Computed values

rev-vdW-DF2//r²SCAN+rVV10 gives the reaction C2H5O* + H2O → EtOH + OH* at a full inhibitor layer of ethanol (bound by EtOH → C2H5O* + ½ H2; 6.7 per nm²) on pristine (100) surface of TiN (1.78 nm² cell) (remark: r2SCAN+rVV10 missed its lab check on layers' densities and losses; the reference surface relaxed to a lower form) a surface reaction barrier starting from the adsorbed state of 0.18 eV, an energy of the transition state with respect to the separated reactants of -0.73 eV, a ΔEr for forming the adsorbed products from the non-interacting reactants of -0.73 eV, a ΔE_rxn (separated reactants → separated products) of 0.45 eV and a by-product desorption energy of 1.18 eV.

rev-vdW-DF2//r²SCAN+rVV10 gives the reaction H(g) + CH3* → CH2* + H2(g) (abstraction by a radical) at a surface C atom on otherwise H-terminated 4H-SiC(000-1) (a neighbouring C bears H, 0.98 nm² cell) (remark: r2SCAN+rVV10 missed its lab check on barriers) a barrier height referenced to the adsorbed state of 0.03 eV, an ETS − E(separated reactants) of -0.07 eV, an Eb,rev referenced to the adsorbed products of 0.47 eV and an overall reaction barrier, maximum energy rise from any state to a subsequent state, including product desorption of 0.06 eV.

rev-vdW-DF2//r²SCAN+rVV10 predicts that the reaction BCl3(g) + H* → BCl2* + HCl(g) (exchange with a surface group; the two bonds swap partners) at a surface Ge atom next to Ge on Si(001)-2x1:H (2.36 nm² cell) (remark: not checked against measurements) has a barrier height referenced to the adsorbed state of 1.29 eV, an ETS − E(separated reactants) of 1.04 eV, an Eb,rev referenced to the adsorbed products of 0.69 eV and an overall reaction barrier, maximum energy rise from any state to a subsequent state, including product desorption of 1.29 eV.

r²SCAN+rVV10 predicts that the etch step (*N)2(*NH)Si(OCH3) + HF(g) + H2O(g) → (*N)2(*NH)SiF + CH3OH(g) + H2O(g) (HF replacing OCH3, with H2O as the proton's relay) on β-phase Si3N4 (0001) surface functionalized with NH2 at 6.0 groups/nm² and NH at 6.0 groups/nm² (1.50 nm² cell) (remark: this method missed its lab check on barriers; a lower path may exist) has an E_act (adsorbed reactants → TS) of 1.65 eV, an energy of the transition state with respect to the infinitely separated reactants of 0.30 eV and a reverse activation barrier with respect to the adsorbed final state of 1.78 eV.